We ran r²SCAN with semicore states on an In atom (bonded to 6 O at 2.06 to 2.34 Å) in a-InGaZnO4 (low density, 5.24 g/cc) (non-defective cell, melt-quench realization 8) (remark: such values missed their lab check, which had only other elements; a learned potential made the glass) and found that its ¹¹⁵In nuclear quadrupole coupling constant (C_Q) is -229 MHz.